Simulation summary

Calculations on monoclinic ordered NaO₃I₀.₅Br₀.₅ (P2₁) with DFT-PBE (remark: doubtful: it includes the strain energy of another functional's geometry) yield an energy of mixing ΔE_mix (reference states: NaO₃Br and NaO₃I, both in space group P213) of 4.176 meV atom⁻¹.